{"compound": "monoclinic VTaTi₂Ge₂Si₆", "space_group": "C2, monoclinic", "method": "DFT-PBEsol", "lattice constant a [Å]": 8.554, "lattice constant b [Å]": 8.232, "lattice constant c [Å]": 4.766, "density [g/cm³]": 6.347, "mean distance to the nearest neighbour [Å]": 2.522, "β of the conventional cell [°]": 90.06}
{"compound": "cubic Fe₃Si (triiron silicide)", "space_group": "Pm-3n, cubic", "method": "revPBE", "density of states within about 0.2 eV of the Fermi level [states/eV per atom]": 0.768, "spin polarisation near the Fermi level [%]": -10.49, "largest spin moment on one atom [μB]": 2.236, "observed": "Fe3Si (DO3, Fm-3m): ordered moment 2.23 μB (for Fe, D site, 8 nearest Fe neighbours, neutron diffraction)"}
{"compound": "trigonal ordered Si₀.₅Ge₀.₅", "space_group": "P3m1, trigonal", "method": "Tersoff (force field)", "lowest optical phonon at the zone centre (negative if imaginary) [cm⁻¹]": 81.41}
{"compound": "cubic cadmium(II) sulfide", "space_group": "F-43m, cubic", "system": "at 1 GPa", "method": "DFT-PBEsol", "remark": "doubtful", "mean electronic relative permittivity": 6.502, "long-wavelength refractive index (mean over directions)": 2.550, "observed": "CdS (hawleyite, F-43m) at ambient pressure: refractive index 2.5 (at 589 nm); CdS (zincblende, F-43m) at ambient pressure: electronic permittivity 5.27"}
{"compound": "orthorhombic Ir₃TaO₈", "space_group": "Cmmm, orthorhombic", "system": "-2.25% uniaxial strain along [001], other dimensions held", "method": "DFT-PBE", "mean distance to the nearest neighbour [Å]": 1.985, "shortest distance from Ir to its first shell of neighbours [Å]": 1.976, "longest distance from Ir to its first shell of neighbours [Å]": 2.064}
{"compound": "cubic SnIn", "space_group": "Pm-3m, cubic", "method": "MACE-MPA-0 (machine-learned potential)", "remark": "doubtful", "energy relative to the C2/m structure [meV/atom]": 15.89}
{"compound": "trigonal CdGe₂Cl₆", "space_group": "P-3m1, trigonal", "method": "DFT (LDA)", "remark": "without LO-TO splitting", "highest zone-center phonon frequency [cm⁻¹]": 271}
{"compound": "tetragonal Ti₂HfSr₃O₉", "space_group": "P4/mmm, tetragonal", "method": "HSEsol", "calculated smallest direct gap [eV]": 3.560}
{"compound": "tetragonal Pd₂CaPAs", "space_group": "P4mm, tetragonal", "method": "SevenNet-l3i5 (machine-learned potential)", "lowest optical phonon at the zone centre (negative if imaginary) [cm⁻¹]": 62.89}
{"compound": "orthorhombic ordered Cd₀.₂₅Mg₀.₇₅Te", "space_group": "Amm2, orthorhombic", "method": "DFT-PBEsol", "density [g/cm³]": 4.103, "mean distance to the nearest neighbour [Å]": 2.778, "lattice constant a [Å]": 4.630, "lattice constant b [Å]": 11.00, "lattice constant c [Å]": 11.06, "mean distance from the Te site to its 4 nearest neighbours [Å]": 2.798}
{"compound": "Al2PSb", "space_group": "R3m", "method": "DFT-PBE", "lattice constant a [Å]": 4.142, "lattice constant c [Å]": 20.41, "density [g/cm³]": 3.396, "mean distance to the nearest neighbour [Å]": 2.468, "shortest distance from P to its first shell of neighbours [Å]": 2.387, "longest distance from P to its first shell of neighbours [Å]": 2.488}
{"compound": "tetragonal ordered Mo₀.₅W₀.₅O₃", "space_group": "P4mm, tetragonal", "system": "+3% uniaxial strain along [100]", "method": "LAK", "calculated band gap [eV]": 0.60}